interstitial O at the coincidence interface of C54 TiSi2(001) with Ru(0001), one solute per 0.79 nm² of interface, 1:3 commensurate surface cells, twist angle 29.9°, in-plane strains of 2% and 1.4% in Ru, axes chosen so that a < b < c by DFT (PBEsol) (remark: the same calculation in r2SCAN missed its lab check; an idealized interface, with no sites tried inside the Ru; the conductor would break within itself first) -> Rice-Wang strengthening energy per solute atom (positive = strengthening, negative = embrittling), solute remaining on the Ru surface -1.57 eV
interstitial N at the Σ5 (310)[001] symmetric tilt grain boundary in θ-CuAl2, A = 0.91 nm² per solute by RPBE (remark: not checked against measurements) -> ΔW_sep per solute atom (Rice-Wang), solute at the most stable site of either fracture surface, negative for embrittlement -0.27 eV
S substituting for Si at the coincidence interface of C54 TiSi2(001) with bcc Ta(110), one solute per 1.18 nm² of interface, 6:15 commensurate surface cells, twist angle 10.7°, in-plane strains of 1.6% and 0.2% in Ta, axes chosen so that a < b < c by r2SCAN meta-GGA (remark: this method missed its lab check; an idealized interface, with no sites tried inside the Ta; the conductor would break within itself first) -> Rice-Wang strengthening energy per solute atom (positive = strengthening, negative = embrittling), solute remaining on the Ta surface -1.68 eV, Δ(2γ_int), solute on the Ta fracture surface -0.23 J/m²
Cl at the Σ11 (113)[1-10] symmetric tilt grain boundary in fcc Cu, one solute atom per 0.85 nm² by RPBE (remark: only its sign in r2SCAN was checked against measurements) -> effect of solute on work of separation, per solute atom, Rice-Wang (positive = cohesion-enhancing, negative = embrittling), without solute rearrangement to other surface sites -3.12 eV